Calculated properties

germanium, substitutional copper, defect charge -3, concentration 1e20 cm⁻³, carrier-phonon scattering not included
functional: PBEsol (partly with r2SCAN force constants) + T-matrix and Boltzmann transport
remark: the same calculation in r2SCAN missed its lab check on dopants that give free carriers; from a small supercell, whose images affect the defect strongly; the host's gap nearly or wholly closes in this functional; sensitive to a small gap between the defect's levels
mode-averaged phonon-defect scattering rate at ν = 0.5 THz: 0.11 ns⁻¹
mode-averaged phonon-defect scattering rate at ν = 1 THz: 2.2 ns⁻¹
mode-averaged phonon-defect scattering rate at ν = 1.5 THz: 31 ns⁻¹
mode-averaged phonon-defect scattering rate at ν = 2 THz: 99 ns⁻¹
mode-averaged phonon-defect scattering rate at ν = 3 THz: 58 ns⁻¹
mode-averaged phonon-defect scattering rate at ν = 4 THz: 6.0 ns⁻¹

gallium monophosphide, carbon incorporated on the phosphorus sublattice, defect charge -1, concentration 1e20 cm⁻³, carrier-phonon scattering not included
functional: PBEsol (partly with r2SCAN force constants) + T-matrix and Boltzmann transport
remark: the same calculation in r2SCAN missed its lab check on dopants that give free carriers; the defect's scattering is probably a little low
mode-averaged phonon-defect scattering rate at ν = 0.5 THz: 0.0021 ns⁻¹
mode-averaged phonon-defect scattering rate at ν = 1 THz: 0.047 ns⁻¹
mode-averaged phonon-defect scattering rate at ν = 1.5 THz: 0.36 ns⁻¹
mode-averaged phonon-defect scattering rate at ν = 2 THz: 2.5 ns⁻¹
mode-averaged phonon-defect scattering rate at ν = 3 THz: 42 ns⁻¹

elemental silicon, vanadium in an interstitial position, charge state +2, 3 unpaired electrons, free-carrier scattering neglected, defect concentration 1 × 10²⁰ cm⁻³
functional: HSE06 (partly with r2SCAN force constants) + T-matrix and Boltzmann transport
remark: the same calculation in r2SCAN missed its lab check on dopants that give free carriers; leaves out scattering by the defect's spin or reorientation
mode-averaged phonon-defect scattering rate at ν = 1 THz: 0.11 ns⁻¹
mode-averaged phonon-defect scattering rate at ν = 1.5 THz: 0.62 ns⁻¹
mode-averaged phonon-defect scattering rate at ν = 2 THz: 2.3 ns⁻¹
mode-averaged phonon-defect scattering rate at ν = 3 THz: 17 ns⁻¹
mode-averaged phonon-defect scattering rate at ν = 4 THz: 58 ns⁻¹
mode-averaged phonon-defect scattering rate at ν = 6 THz: 120 ns⁻¹

diamond (carbon), substitutional ruthenium, N_defect = 1E+20 cm-3, zero defect charge
functional: HSE06 (partly with r2SCAN force constants) + T-matrix and Boltzmann transport
remark: the same calculation in r2SCAN missed its lab check; from a small supercell, whose images affect the defect strongly
mode-averaged phonon-defect scattering rate at ν = 4 THz: 6.3 ns⁻¹
mode-averaged phonon-defect scattering rate at ν = 6 THz: 750 ns⁻¹
mode-averaged phonon-defect scattering rate at ν = 8 THz: 120 ns⁻¹
mode-averaged phonon-defect scattering rate at ν = 12 THz: 48 ns⁻¹
mode-averaged phonon-defect scattering rate at ν = 16 THz: 93 ns⁻¹
mode-averaged phonon-defect scattering rate at ν = 24 THz: 110 ns⁻¹